First-principles data

DFT-PBEsol run on hexagonal Hf-Cu-Pb compound Hf5CuPb3 in P6_3/mcm, no. 193, r2SCAN-relaxed structure finished: specific Sharvin conductance, (0001) plane = 0.607 ×10¹⁵ S/m², specific Sharvin conductance, (10-10) plane = 0.244 ×10¹⁵ S/m², specific Sharvin conductance, (11-20) plane = 0.245 ×10¹⁵ S/m², specific Sharvin conductance, (10-11) plane = 0.508 ×10¹⁵ S/m²
r²SCAN + SOC run on YSn2 in Cmcm, r2SCAN structure, axes c < a < b finished: specific Sharvin conductance, (001) plane = 0.540 ×10¹⁵ S/m², specific Sharvin conductance, (100) plane = 0.445 ×10¹⁵ S/m², specific Sharvin conductance, (010) plane = 0.370 ×10¹⁵ S/m², specific Sharvin conductance, (110) plane = 0.442 ×10¹⁵ S/m², specific Sharvin conductance, (101) plane = 0.478 ×10¹⁵ S/m², specific Sharvin conductance, (011) plane = 0.540 ×10¹⁵ S/m²
DFT-PBEsol run on Lu2Ir3Si5 in Ibam, r2SCAN structure, axes c < a < b finished: specific Sharvin conductance, (111) plane = 0.279 ×10¹⁵ S/m²
DFT-r2SCAN run on orthorhombic gold lead phosphide Au2PbP2 in Cmcm, no. 63, r2SCAN-relaxed structure, a < c < b finished: specific Sharvin conductance, (111) plane = 0.515 ×10¹⁵ S/m²
DFT-r2SCAN run on orthorhombic palladium lead arsenide Pd3Pb2As in Cmc2_1, no. 36, structure relaxed with r2SCAN, axes chosen so that a > b > c finished: specific Sharvin conductance, (111) plane = 0.319 ×10¹⁵ S/m²
DFT-PBEsol run on Heusler Ni2HfAl in Fm-3m, no. 225 (remark: not checked against measurements) finished: specific Sharvin conductance, (001) plane = 0.707 ×10¹⁵ S/m², specific Sharvin conductance, (110) plane = 0.806 ×10¹⁵ S/m², specific Sharvin conductance, (111) plane = 0.873 ×10¹⁵ S/m², ⟨G/A⟩ in the ballistic limit, averaged over all plane normals = 0.808 ×10¹⁵ S/m²
DFT-r2SCAN run on Chevrel phase InMo6S8, r2SCAN-relaxed structure finished: specific Sharvin conductance, (0001) plane = 0.234 ×10¹⁵ S/m², specific Sharvin conductance, (10-10) plane = 0.161 ×10¹⁵ S/m², specific Sharvin conductance, (11-20) plane = 0.159 ×10¹⁵ S/m², specific Sharvin conductance, (10-11) plane = 0.196 ×10¹⁵ S/m²
DFT-HSE06 run on orthorhombic La-Sn compound La3Sn4 in Cmcm, no. 63, r2SCAN-relaxed structure, a < b < c finished: specific Sharvin conductance, (001) plane = 0.224 ×10¹⁵ S/m², specific Sharvin conductance, (100) plane = 0.214 ×10¹⁵ S/m², specific Sharvin conductance, (010) plane = 0.163 ×10¹⁵ S/m², specific Sharvin conductance, (110) plane = 0.211 ×10¹⁵ S/m², specific Sharvin conductance, (101) plane = 0.216 ×10¹⁵ S/m², specific Sharvin conductance, (011) plane = 0.179 ×10¹⁵ S/m²
DFT-HSE06 run on cubic Pt-Ag compound PtAg3 in Pm-3m, no. 221 (remark: not checked against measurements) finished: specific Sharvin conductance, (001) plane = 0.693 ×10¹⁵ S/m², specific Sharvin conductance, (110) plane = 0.731 ×10¹⁵ S/m², specific Sharvin conductance, (111) plane = 0.718 ×10¹⁵ S/m², ⟨G/A⟩ in the ballistic limit, averaged over all plane normals = 0.708 ×10¹⁵ S/m²
LAK run on tetragonal calcium germanide Ca5Ge3 in I4/mcm, no. 140, r2SCAN-relaxed structure (remark: the structure isn't fully relaxed; its Fermi surface is small, so slight doping could change this greatly) finished: specific Sharvin conductance, (001) plane = 0.0412 ×10¹⁵ S/m², specific Sharvin conductance, (100) plane = 0.0366 ×10¹⁵ S/m², specific Sharvin conductance, (110) plane = 0.0373 ×10¹⁵ S/m², specific Sharvin conductance, (101) plane = 0.0380 ×10¹⁵ S/m², specific Sharvin conductance, (111) plane = 0.0379 ×10¹⁵ S/m²
DFT-PBEsol run on ZrBe2 in P6/mmm, r2SCAN structure (remark: the lattice has imaginary phonons at 295 K in one or more functionals) finished: specific Sharvin conductance, (0001) plane = 0.940 ×10¹⁵ S/m², specific Sharvin conductance, (10-10) plane = 0.624 ×10¹⁵ S/m², specific Sharvin conductance, (11-20) plane = 0.647 ×10¹⁵ S/m², specific Sharvin conductance, (10-11) plane = 0.826 ×10¹⁵ S/m²
DFT-HSE06 run on rhombohedral mercury tantalum sulfide HgTaS2 in R-3m, no. 166, r2SCAN-relaxed structure (remark: without dispersion, so weakly bound layers or chains may lie too far apart; the lattice has imaginary phonons at 295 K in one or more functionals) finished: specific Sharvin conductance, (0001) plane = 0.129 ×10¹⁵ S/m², specific Sharvin conductance, (10-10) plane = 0.459 ×10¹⁵ S/m², specific Sharvin conductance, (11-20) plane = 0.453 ×10¹⁵ S/m², specific Sharvin conductance, (10-11) plane = 0.456 ×10¹⁵ S/m²
DFT-r2SCAN run on LuTe3 in Cmcm, r2SCAN structure, axes a < c < b (remark: without dispersion, so weakly bound layers or chains may lie too far apart) finished: specific Sharvin conductance, (111) plane = 0.413 ×10¹⁵ S/m²
LAK run on hexagonal Zr-Pt-Ga compound ZrPtGa in P-62m, no. 189, r2SCAN-relaxed structure finished: specific Sharvin conductance, (0001) plane = 0.528 ×10¹⁵ S/m², specific Sharvin conductance, (10-10) plane = 0.0602 ×10¹⁵ S/m², specific Sharvin conductance, (11-20) plane = 0.0596 ×10¹⁵ S/m², specific Sharvin conductance, (10-11) plane = 0.456 ×10¹⁵ S/m²
DFT-r2SCAN run on tetragonal tungsten silicide W5Si3 in I4/mcm, no. 140 (remark: not checked against measurements) finished: specific Sharvin conductance, (001) plane = 0.427 ×10¹⁵ S/m², specific Sharvin conductance, (100) plane = 0.496 ×10¹⁵ S/m², specific Sharvin conductance, (110) plane = 0.474 ×10¹⁵ S/m², specific Sharvin conductance, (101) plane = 0.455 ×10¹⁵ S/m², specific Sharvin conductance, (111) plane = 0.464 ×10¹⁵ S/m², ⟨G/A⟩ in the ballistic limit, averaged over all plane normals = 0.477 ×10¹⁵ S/m²
r²SCAN + SOC run on naldrettite (Pd2Sb), r2SCAN-relaxed structure, a < c < b finished: specific Sharvin conductance, (111) plane = 0.274 ×10¹⁵ S/m²
DFT-HSE06 run on cubic Au in Fm-3m, no. 225, r2SCAN-relaxed structure finished: specific Sharvin conductance, (001) plane = 0.857 ×10¹⁵ S/m², specific Sharvin conductance, (110) plane = 0.898 ×10¹⁵ S/m², specific Sharvin conductance, (111) plane = 0.844 ×10¹⁵ S/m²
DFT-PBEsol run on tetragonal barium niobium oxide BaNb4O6 in P4/mmm, no. 123, r2SCAN-relaxed structure finished: specific Sharvin conductance, (001) plane = 0.280 ×10¹⁵ S/m², specific Sharvin conductance, (100) plane = 0.377 ×10¹⁵ S/m², specific Sharvin conductance, (110) plane = 0.328 ×10¹⁵ S/m², specific Sharvin conductance, (101) plane = 0.377 ×10¹⁵ S/m², specific Sharvin conductance, (111) plane = 0.348 ×10¹⁵ S/m²
LAK run on tetragonal magnesium iridium aluminum boride Mg2Ir5AlB2 in P4/mbm, no. 127, r2SCAN-relaxed structure finished: specific Sharvin conductance, (001) plane = 0.633 ×10¹⁵ S/m², specific Sharvin conductance, (100) plane = 0.360 ×10¹⁵ S/m², specific Sharvin conductance, (110) plane = 0.348 ×10¹⁵ S/m², specific Sharvin conductance, (101) plane = 0.617 ×10¹⁵ S/m², specific Sharvin conductance, (111) plane = 0.606 ×10¹⁵ S/m²
DFT-PBEsol run on orthorhombic Y-Ni-Sn compound YNiSn in Pnma, no. 62, crystal structure from r2SCAN, cell edges b, a, c in order of increasing length finished: specific Sharvin conductance, (001) plane = 0.333 ×10¹⁵ S/m², specific Sharvin conductance, (100) plane = 0.386 ×10¹⁵ S/m², specific Sharvin conductance, (010) plane = 0.535 ×10¹⁵ S/m², specific Sharvin conductance, (110) plane = 0.496 ×10¹⁵ S/m², specific Sharvin conductance, (101) plane = 0.366 ×10¹⁵ S/m², specific Sharvin conductance, (011) plane = 0.503 ×10¹⁵ S/m²
DFT-r2SCAN run on tetragonal Mg-Ga compound Mg2Ga5 in I4/mmm, no. 139, r2SCAN-relaxed structure finished: specific Sharvin conductance, (001) plane = 0.288 ×10¹⁵ S/m², specific Sharvin conductance, (100) plane = 0.428 ×10¹⁵ S/m², specific Sharvin conductance, (110) plane = 0.418 ×10¹⁵ S/m², specific Sharvin conductance, (101) plane = 0.354 ×10¹⁵ S/m², specific Sharvin conductance, (111) plane = 0.376 ×10¹⁵ S/m²
DFT-r2SCAN run on hexagonal K-Sn compound KSn2 in P6_3/mmc, no. 194, r2SCAN-relaxed structure finished: specific Sharvin conductance, (0001) plane = 0.376 ×10¹⁵ S/m², specific Sharvin conductance, (10-10) plane = 0.425 ×10¹⁵ S/m², specific Sharvin conductance, (11-20) plane = 0.446 ×10¹⁵ S/m², specific Sharvin conductance, (10-11) plane = 0.447 ×10¹⁵ S/m²
DFT-HSE06 run on CaCu5-type SrCu5 in P6/mmm, no. 191, r2SCAN-relaxed structure finished: specific Sharvin conductance, (0001) plane = 0.870 ×10¹⁵ S/m², specific Sharvin conductance, (10-10) plane = 0.557 ×10¹⁵ S/m², specific Sharvin conductance, (11-20) plane = 0.579 ×10¹⁵ S/m², specific Sharvin conductance, (10-11) plane = 0.791 ×10¹⁵ S/m²
LAK run on orthorhombic Sc-Pd-Ga compound ScPdGa in Pnma, no. 62, crystal structure from r2SCAN, cell edges b, a, c in order of increasing length finished: specific Sharvin conductance, (111) plane = 0.591 ×10¹⁵ S/m²
DFT-PBEsol run on rhombohedral scandium rhodium silicide ScRh3Si7 in R-3c, no. 167, r2SCAN-relaxed structure finished: specific Sharvin conductance, (0001) plane = 0.0869 ×10¹⁵ S/m², specific Sharvin conductance, (10-10) plane = 0.148 ×10¹⁵ S/m², specific Sharvin conductance, (11-20) plane = 0.146 ×10¹⁵ S/m², specific Sharvin conductance, (10-11) plane = 0.145 ×10¹⁵ S/m²
DFT-r2SCAN run on orthorhombic Mg-Au compound Mg2Au in Pnma, no. 62, crystal structure from r2SCAN, cell edges b, a, c in order of increasing length finished: specific Sharvin conductance, (111) plane = 0.711 ×10¹⁵ S/m²
LAK run on orthorhombic Ca-Cu compound Ca2Cu in Pnma, no. 62, crystal structure from r2SCAN, cell edges b, a, c in order of increasing length (remark: without dispersion, so weakly bound layers or chains may lie too far apart) finished: specific Sharvin conductance, (001) plane = 0.369 ×10¹⁵ S/m², specific Sharvin conductance, (100) plane = 0.380 ×10¹⁵ S/m², specific Sharvin conductance, (010) plane = 0.410 ×10¹⁵ S/m², specific Sharvin conductance, (110) plane = 0.415 ×10¹⁵ S/m², specific Sharvin conductance, (101) plane = 0.368 ×10¹⁵ S/m², specific Sharvin conductance, (011) plane = 0.423 ×10¹⁵ S/m²
DFT-HSE06 run on orthorhombic strontium aluminum germanide Sr3Al2Ge2 in Immm, no. 71, r2SCAN-relaxed structure, a < b < c finished: specific Sharvin conductance, (111) plane = 0.218 ×10¹⁵ S/m²
LAK run on orthorhombic La4C2Br5 in Immm, no. 71, r2SCAN-relaxed structure, a < b < c (remark: without dispersion, so weakly bound layers or chains may lie too far apart) finished: specific Sharvin conductance, (111) plane = 0.173 ×10¹⁵ S/m²
r²SCAN + SOC run on orthorhombic Rb-Au-Ga compound RbAu3Ga2 in Pnma, no. 62, relaxed using the r2SCAN functional, b the shortest axis and a the longest finished: specific Sharvin conductance, (111) plane = 0.257 ×10¹⁵ S/m²
LAK run on orthorhombic molybdenum nickel phosphide Mo2Ni6P3 in Pmmn, no. 59, r2SCAN-relaxed structure, a < c < b finished: specific Sharvin conductance, (111) plane = 0.374 ×10¹⁵ S/m²
LAK run on orthorhombic Li-In compound Li2In in Cmcm, no. 63, r²SCAN meta-GGA geometry, axes labelled b, a, c from longest to shortest finished: specific Sharvin conductance, (111) plane = 0.507 ×10¹⁵ S/m²